{"formula": "Au2CsK2P2Rb", "sg": "Pm", "case": "biaxial ε∥ = +1%, (001) plane", "xc": "PBEsol", "average volume per atom [Å³ per atom]": 30.0}
{"formula": "Ir2Sc3Sn", "sg": "P4/mmm", "xc": "PBEsol", "average volume per atom [Å³ per atom]": 18.3}